Computed values

Calculations on orthorhombic CrZrHf2N2 in Amm2, #38 with LDA yield a density of states within about 0.4 eV of the Fermi energy of 0.674 states/eV per atom, a degree of spin polarisation around EF of 4.82 % and a largest local magnetic moment (spin contribution) of 0.901 μ_B.
With PBEsol, we obtain for monoclinic PtNbTa3 in Cm, #8 a density of states within about 0.4 eV of the Fermi energy of 0.777 states/eV per atom, an isotropic shear modulus μ (Hill approximation) of 81.03 GPa, a polycrystalline Young's modulus (Hill) of 217.0 GPa, a highest Γ-point phonon frequency of the simulation cell of 225.6 1/cm, an enthalpy of mixing ΔH_mix from the I4/m end members Ta4Pt and Nb4Pt of -1.360 meV per atom and an isotropic Poisson ratio (VRH) of 0.339.
Calculations on triclinic Nb4Ta4VHf in P-1, #2 with HISS yield a density of states within about 0.4 eV of the Fermi energy of 0.916 states/eV per atom and an enthalpy of mixing ΔH_mix from the C2/m end members VTa2Nb2 and HfTa2Nb2 of 0.580 meV per atom.
With HISS+SOC, we obtain for InAu2Sb in P1 a density of states within about 0.4 eV of the Fermi energy of 0.326 states/eV per atom.
Calculations on hexagonal Nb2TaN3 in P63mc, #186 with MS1 yield a density of states within about 0.4 eV of the Fermi energy of 0.296 states/eV per atom.
Calculations on rhombohedral Al9LaSr2 in R-3m, #166 (fixed Ca2LaAl9 cell) with LDA yield a density of states within about 0.4 eV of the Fermi energy of 0.448 states/eV per atom.
Calculations on NbCo2Ga in I4/mmm with HSE06 yield a density of states within about 0.4 eV of the Fermi energy of 0.301 states/eV per atom, a degree of spin polarisation around EF of -22.92 % and a largest local magnetic moment (spin contribution) of 1.474 μ_B.
Calculations on tetragonal Mo2WZrSi8 in P4/mmm, #123 with rev-vdW-DF2 yield a density of states within about 0.4 eV of the Fermi energy of 0.227 states/eV per atom.
With r2SCAN, we obtain for Hf3ZrTa4N4 in I4mm a density of states within about 0.4 eV of the Fermi energy of 0.429 states/eV per atom, a highest Γ-point phonon frequency of the simulation cell of 588.5 1/cm and an enthalpy of mixing ΔH_mix from the P4/nmm end members ZrTaN and HfTaN of 1.063 meV per atom.
Calculations on Mn6Se4TeS in Cm with vdW-DF2 yield a density of states within about 0.4 eV of the Fermi energy of 0.701 states/eV per atom, a degree of spin polarisation around EF of -47.97 % and a largest local magnetic moment (spin contribution) of 4.291 μ_B.
Calculations on In2NAs in P3m1 with PBEsol+SOC yield a density of states within about 0.4 eV of the Fermi energy of 0.143 states/eV per atom.
Calculations on Y6Ge3Se2S in C2/m with OFR2 yield a density of states within about 0.4 eV of the Fermi energy of 0.248 states/eV per atom.
With LDA, we obtain for cubic CrS2 in Pa-3, #205 a density of states within about 0.4 eV of the Fermi energy of 0.360 states/eV per atom, a degree of spin polarisation around EF of -55.78 % and a largest local magnetic moment (spin contribution) of 2.171 μ_B.
Calculations on orthorhombic Ga2SrBaSi2 in Pmm2, #25 with r2SCAN yield a density of states within about 0.4 eV of the Fermi energy of 0.377 states/eV per atom, a highest Γ-point phonon frequency of the simulation cell of 362.2 1/cm and an enthalpy of mixing ΔH_mix from the P-6m2 end members SrGaSi and BaGaSi of 10.21 meV per atom.
Calculations on orthorhombic Zn6Cu2Ag2LuLa in Imm2, #44 ((010) biaxial strain, ε = -1.6%) with r2SCAN+SOC yield a density of states within about 0.4 eV of the Fermi energy of 0.422 states/eV per atom.
Calculations on monoclinic In2CaSiGe in C2/m, #12 with PBEsol yield a density of states within about 0.4 eV of the Fermi energy of 0.176 states/eV per atom, an isotropic shear modulus μ (Hill approximation) of 27.82 GPa, a polycrystalline Young's modulus (Hill) of 70.74 GPa, a highest Γ-point phonon frequency of the simulation cell of 286.3 1/cm, an enthalpy of mixing ΔH_mix from the P-3m1 end members CaIn2Ge2 and CaIn2Si2 of 0.703 meV per atom and an isotropic Poisson ratio (VRH) of 0.272.
With AM05, we obtain for orthorhombic LaAg2Ca in Immm, #71 a density of states within about 0.4 eV of the Fermi energy of 0.693 states/eV per atom.
With HSE12s+SOC, we obtain for trigonal Al8Zr3Lu in P3m1, #156 a density of states within about 0.4 eV of the Fermi energy of 0.328 states/eV per atom.
Calculations on hexagonal ScLu3B8 in P6/mmm, #191 ((11-20) biaxial strain, ε = -1%) with vdW-DF-cx yield a density of states within about 0.4 eV of the Fermi energy of 0.288 states/eV per atom.
With r2SCAN, we obtain for monoclinic Al3Se2S2 in C2/m, #12 a density of states within about 0.4 eV of the Fermi energy of 0.190 states/eV per atom and a highest Γ-point phonon frequency of the simulation cell of 390.1 1/cm.
With vdW-DF-cx, we obtain for hexagonal GaNb3C2 in P63/mmc, #194 a density of states within about 0.4 eV of the Fermi energy of 0.313 states/eV per atom.
With AM05, we obtain for trigonal GaIn3Sb2As6 in P3m1, #156 (fixed In3GaAl2As6 cell) a density of states within about 0.4 eV of the Fermi energy of 0.291 states/eV per atom.
With HSE06, we obtain for Sc8Zr2ZnHg in I4/mmm (+2% uniaxial strain along [110]) a density of states within about 0.4 eV of the Fermi energy of 0.946 states/eV per atom, a strain-induced change in total energy of 2.281 meV per atom and a σ_uniaxial (tensile > 0) of 1.645 GPa.
With HISS, we obtain for TiNbRu2 in C2/m a density of states within about 0.4 eV of the Fermi energy of 0.497 states/eV per atom.
Calculations on Co4Ni2Al3In3 in I4/mmm with HISS yield a density of states within about 0.4 eV of the Fermi energy of 0.233 states/eV per atom, a degree of spin polarisation around EF of -27.92 % and a largest local magnetic moment (spin contribution) of 1.872 μ_B.
Calculations on orthorhombic VNbW2Te8 in Imm2, #44 with rVV10 yield a density of states within about 0.4 eV of the Fermi energy of 0.387 states/eV per atom, a degree of spin polarisation around EF of -7.31 %, a largest local magnetic moment (spin contribution) of 1.232 μ_B and an enthalpy of mixing ΔH_mix from the P-6m2 end members WVTe4 and WNbTe4 of 2.791 meV per atom.
Calculations on tetragonal Sn2Ni2BaO7 in I4/mmm, #139 with PBEsol (remark: not the ground state) yield a density of states within about 0.4 eV of the Fermi energy of 0.168 states/eV per atom, a degree of spin polarisation around EF of -11.36 %, an isotropic shear modulus μ (Hill approximation) of 77.21 GPa, a polycrystalline Young's modulus (Hill) of 198.8 GPa, a second-order elastic constant C11 of 290.3 GPa and a second-order elastic constant C12 of 102.4 GPa.
With HSE06, we obtain for trigonal V2STe3 in P-3m1, #164 a density of states within about 0.4 eV of the Fermi energy of 0.208 states/eV per atom, a degree of spin polarisation around EF of 11.13 % and a largest local magnetic moment (spin contribution) of 1.416 μ_B.
Calculations on C16 Zr2Ni in I4/mcm, #140 with PBEsol yield a density of states within about 0.4 eV of the Fermi energy of 1.104 states/eV per atom and a highest Γ-point phonon frequency of the simulation cell of 225.6 1/cm.
With r2SCAN-L, we obtain for monoclinic AgSe in C2/m, #12 a density of states within about 0.4 eV of the Fermi energy of 0.415 states/eV per atom.
Calculations on Ti4Co7Ni in P2/m (at 5 GPa) with r2SCAN yield a density of states within about 0.4 eV of the Fermi energy of 1.271 states/eV per atom.
Calculations on Cu10SnGe in C2/m with SG4 yield a density of states within about 0.4 eV of the Fermi energy of 0.291 states/eV per atom.